DFT results

trigonal Ge2Sb2Te5 (0001) covered by hexagonal Co (0001) / r2SCAN+rVV10 / shortest distance across 2.64 Å / interface dipole 0.883 eV